First-principles data

We ran PBEsol on ordered Ge0.2Sn0.8 [C2/m] and found that its lattice constant a is 7.800 Å, its lattice constant b is 4.512 Å and its lattice constant c is 18.61 Å.

As measured, TiO2 (rutile, P42/mnm) has a mean surface energy of 2.2 J/m² (calorimetry). We ran PBEsol on the (010) facet of titanium dioxide (TiO2) [Pnma] (7.5 Å film) and found that its surface energy is 0.43 J/m2.

When a neutral Ge vacancy (next to 1 C) in Ge3C [R3m] (28-atom cell, Ge-rich) is calculated with r2SCAN, the defect formation energy is 0.23 eV.

When Zn5HgTe6 [Cm] is calculated with Stillinger-Weber (force field), the shear modulus (Hill average) is 19.64 GPa, the Young's modulus (Hill average) is 52.29 GPa, the Poisson's ratio (Hill average) is 0.332, the longitudinal speed of sound in a polycrystal is 3.566 km/s, the transverse speed of sound in a polycrystal is 1.790 km/s and the elastic Debye temperature is 194.1 K.